Calculated properties

1. LaF3(0001), ligand transfer F* + SiCl(CH3)3 → Cl* + SiF(CH3)3, which hands Cl to a top La atom (originally bonded to 9 F), 1.33 nm² cell: r2SCAN+rVV10 (remark: not checked against measurements; includes a rearrangement after desorption) ΔE_des of the gaseous product -0.25 eV
2. polar Pca2₁ phase of ZrO2 with 6.25 cat.% Y and compensating vacancies on 1.56% of O sites, Zr30Y2O63 SQS supercell, one configuration, matched to the polar phase's (001) plane at +2% biaxial strain, own lowest-energy orientation: r2SCAN+rVV10 effective number of nearest neighbors of Y 6.3, average bond distance of Y to its bonded neighbors 2.273 Å, effective number of nearest neighbors of Zr 6.5, average bond distance of Zr to its bonded neighbors 2.150 Å, effective number of nearest neighbors of O 3.3, average bond distance of O to its bonded neighbors 2.155 Å
3. clean Si(001)-(2×1), reaction SnH4(g) → SnH3* + H* (dissociative adsorption) at neighbouring atoms of two dimers in one row (bare Si and bare Si), 2.36 nm² surface cell: transition-state theory on HSE06-D3(BJ)//r2SCAN+rVV10 (remark: r2SCAN+rVV10 missed its lab check on barriers; a barrierless path may exist; a state with two lone dangling bonds may have a lower, spin-polarized form) base-10 logarithm of the rate constant (s⁻¹) at 400 °C, with the adsorbed state as the initial state 11.1, base-10 logarithm of the rate constant (s⁻¹) at 600 °C, with the adsorbed state as the initial state 11.3, base-10 logarithm of the rate constant (s⁻¹) at 800 °C, with the adsorbed state as the initial state 11.4, base-10 logarithm of the rate constant (s⁻¹) at 1000 °C, with the adsorbed state as the initial state 11.5
4. the reaction Ta(CH3O)5(g) + 3 Al(CH3)3(g) → Al3Ta(s) + 5 CO(g) + 3 H2(g) + 9 CH4(g): CCSD(T) with measured sublimation enthalpies and rev-vdW-DF2's formation energy of the solid heat of reaction at 298 K (ΔH) 2.23 eV
5. Si-O bond breaking by H2PO4⁻(aq) in SiO2 modeled as a SiF3-OSi(OH)3 cluster, 1 M etchant, 3 more waters treated explicitly, associative channel: ωB97M-V/SMD//B3LYP-D4 (remark: this method missed its lab check) ΔEel(TS4, H transfer) vs. separated reactants -68.3 kJ/mol, ΔE_elec of adduct IM4 relative to the isolated reactants -77.6 kJ/mol, electronic energy of the fifth transition state (Si–O bond breaking) relative to the isolated reactants -68.0 kJ/mol, product complex (PC) electronic energy relative to infinitely separated reactants -90.3 kJ/mol
6. F-covered bixbyite In2O3(111) with 3.4 F atoms per nm², reaction In(NH3)2* + 3 F* → In vacancy + InF3(NH3)2(g) at a top In atom (originally bonded to 3 O and 3 F), 1.78 nm² surface cell: ωB97M-V//r2SCAN+rVV10 (remark: not checked against measurements; a state may be metastable) E_des of the etch product 3.47 eV
7. gas-phase dissociative electron attachment e⁻ + n-C4H10 → nBu + H⁻, parent molecule: butane: ωB97M-V//ωB97X-D3(BJ) (remark: not checked against measurements) thermodynamic threshold energy at 0 K 3.52 eV
8. α-quartz GeO2 in P3121, #152, lithium at an interstitial site, most stable configuration on the diffusion path: HSE06 (remark: not checked against measurements) minimum eigenvalue of the elastic dipole tensor P(q = +1), electron chemical potential at the VBM (positive for a defect that expands the host) 1.1 eV, P2 (principal elastic dipole components ordered P1 ≤ P2 ≤ P3, positive = expansive), q = +1, EF = E_VBM 1.3 eV, highest principal component of the elastic dipole tensor, P_max (charge state +1, Fermi level at the valence band maximum, positive for expansion of the host) 1.5 eV
9. SiN(CH3)2/t-MoSi2(112) (Si-terminated): rev-vdW-DF2 (remark: this method missed its lab check; some starts fell apart, so it may be short-lived) E_f (vs. CH4(g), NH3(g), SiH4(g), H2(g)) 0.89 eV
10. reaction Rh(acac)(cod)* → Rh(CH3C(O)CHC(CH2)O)(cod)* + H* on Rh(111) precovered with 5.7 NH per nm², 1.57 nm² cell, acac: acetylacetonate, cod: 1,5-cyclooctadiene: r2SCAN+rVV10//rev-vdW-DF2 (remark: the same calculation in rev-vdW-DF2 missed its lab check on clean surfaces' barriers; the slab's lower magnetic state isn't used) activation energy from the adsorbed reactant 0.87 eV
11. the gas-phase dissociative ionization e⁻ + 1-C4F8 → CF3CF2CFCF⁺ (rearranged) + F + 2 e⁻, parent molecule: octafluoro-1-butene: B2GP-PLYP-D3(BJ)//ωB97X-D3(BJ) (remark: this method's mean absolute error is over its lab check's limit) thermodynamic threshold energy at 0 K 12.82 eV
12. bare Ru(0001), reaction HfCp(NMe2)3 → C11H22HfN3* + H* (by C-H scission; HfCp(NMe2)3 = (cyclopentadienyl)tris(dimethylamido)hafnium) at a full inhibitor layer of butanal (bound by butanal → C4H7O* + ½ H2; 3.8 per nm²), less one molecule per cell,, 1.57 nm² cell: r2SCAN+rVV10 transition-state C–H distance (reacting atoms) 1.60 Å, transition-state H–Ru distance (reacting atoms) 1.70 Å, transition-state C–Ru distance (reacting atoms) 2.35 Å
13. amorphous In-Ga-Zn oxide (In:Ga:Zn = 1:3:2), Ga atom (bonded to 5 O at 1.83 to 2.00 Å), defect-free, quenched sample 3: HSE06 on r2SCAN geometries (remark: such values missed their lab check; a learned potential made the glass) gallium-71 quadrupolar coupling C_Q -11.9 MHz
14. amorphous Si3N4 with 4.3 NH2 and 4.3 NH per 100 Å² of surface, reaction N-H* + SiHCl3 → N-SiHCl2* + HCl, 1.16 nm² supercell, gas pressure 10 Pa: transition-state theory on ωB97M-V//r2SCAN+rVV10 (remark: r2SCAN+rVV10 missed its lab check on sticking probabilities; its edge-sharing tetrahedra may be unusually reactive; one patch of a glass that a learned potential made; the adsorbed by-product has given its proton to another atom; the slab has a lower form) lg(k_rev/s⁻¹), T = 250 °C 6.8
15. a-Al2SiO5, one triplet O2 molecule, most favorable site in one cell, center to nearest glass atom 2.38 Å before insertion, shortest contact after insertion 2.54 Å for O–Al: rev-vdW-DF2 on r2SCAN+rVV10 geometries (remark: not checked against measurements; a learned potential made the glass; bonds of the glass change; the search can miss sites where the gas takes an electron or reacts; counted from a lower form of the glass) solution energy (relative to the free gas, negative if bound) 0.39 eV
16. CuAl2 in I4/mcm, (100) surface, outer planes as cut: Al2/Al2/Cu2/Al2 at depths of 0.0/1.1/2.1/3.0 Å, axes: 6.0 × 6.0 × 4.9 Å: rev-vdW-DF2 (remark: not checked against measurements) workfunction 4.5 eV
17. gaseous SiMe2(NEtMe)⁺, singlet, cation of: (ethylmethylamido)dimethylsilicon: ωB97X-D3(BJ) charge on the Si atom from Hirshfeld population analysis (HPA) 0.64 e, Hirshfeld charge on each CH3 ligand 0.08 e, net charge on the NEtMe moiety from Hirshfeld population analysis 0.21 e
18. GaN (wurtzite), Lu content 16.7% of cation sites, uniform switching path through layered-hexagonal, (0001) film, ε_biax = 0%, one quasirandom Ga40Lu8N48 cell: PBEsol (remark: the same calculation in r2SCAN+rVV10 missed its lab check; real films switch at far lower fields) intrinsic Ec from the steepest slope of the path (forward) 34.7 MV/cm, intrinsic coercive field for backward switching, from the steepest slope of the energy path 35.1 MV/cm
19. the gas-phase dissociation OtBu⁻ → tBu⁻ + O, parent molecule: tert-butoxyl radical: ωB97M-V//ωB97X-D3(BJ) (remark: not checked against measurements) dissociation energy D_0 5.89 eV
20. the gas-phase reaction Mo(CH2CHCH2)4 → Mo(CH2CHCH2)2(CH2CHCH) + CH3CHCH2: optB88-vdW//PBE0-D3(BJ) (remark: not checked against measurements) enthalpy change for the reaction at 298 K 143.5 kJ/mol
21. amorphous SiO2 with 4.1 OH per nm², reaction [C2H3O2]* + AlMe3 → Me* + [C2H3O2]AlMe2 (AlMe3 = trimethylaluminium) at a full inhibitor layer of acetic acid (bound by AcOH + OH* → C2H3O2* + H2O; 3.4 per nm²), 1.45 nm² cell: ωB97M-V//r2SCAN+rVV10 (remark: not checked against measurements; from a constrained structure, not a true saddle; one patch of a glass that a learned potential made; the slab has a lower form) transition-state level, with the zero of energy at the separated reactants -0.09 eV, activation energy Ea referenced to the adsorbed state 1.15 eV
22. InGaZnO4 in P2/m, Tc on Ga's site, Ga and Zn ordered in rows, charge +3, spin 1/2, about Cs symmetry, nucleus: O with 1 Tc at 1.76 Å, 1 Ga at 2.09 Å and 1 Zn at 2.23 Å, 1.76 Å from the atom with the most spin, mean of 2 alike: HSE06 ¹⁷O A-tensor eigenvalue of smallest magnitude 4.40 MHz, ¹⁷O principal hyperfine coupling constant (middle by magnitude) 5.88 MHz, largest-magnitude principal value of the ¹⁷O hyperfine tensor -16.2 MHz, core-polarisation term of the isotropic ¹⁷O HFCC 1.77 MHz
23. CH* dissociation to C* and H* on Mo3Si(110) terminated by Si: harmonic transition-state theory on r2SCAN+rVV10//rev-vdW-DF2 (remark: the same calculation in rev-vdW-DF2 missed its lab check on barriers) lg(k_fwd/s⁻¹) at 200 °C -0.8, lg(k_fwd/s⁻¹) at 300 °C 1.7, lg(k_fwd/s⁻¹) at 400 °C 3.4, common logarithm of the rate constant of the back reaction in s⁻¹ per site, at 300 °C and unit coverages 10.5
24. splitting of surface-bound HCl into chlorine and hydrogen adatoms on the (110) face of molybdenum precovered with 5.3 carbon atoms per square nanometer, surface cell area 1.12 nm²: harmonic transition-state theory on r2SCAN+rVV10//rev-vdW-DF2 (remark: the same calculation in rev-vdW-DF2 missed its lab check on clean surfaces' barriers; the layer has a lower arrangement that the search missed; any barrier to entering the layer is left out; the saddle is mainly another motion than the bond's breaking) log10 of the reactive sticking probability at 300 °C, assuming no blocking by the layer 0.0